{"formula": "Nb2AsP", "sg": "Imm2", "xc": "SevenNet-l3i5 (machine-learned potential)", "lowest optical phonon at the zone centre (negative if imaginary) [cm⁻¹]": 138.3}
{"formula": "bcc In", "case": "silver on a lattice site (Ag_{In}), 1 of 32 replaced", "xc": "PET-MAD-S 1.6 (machine-learned potential)", "substitution energy [eV]": 0.20}
{"formula": "In₃GaSe₃S", "sg": "P3m1", "xc": "r²SCAN+D3(BJ)", "calculated band gap [eV]": 0.82}
{"formula": "rocksalt SnSe(001) slab", "sg": "Fm3̄m", "case": "15.1 Å slab", "xc": "RPBE", "surface energy [J/m²]": 0.15}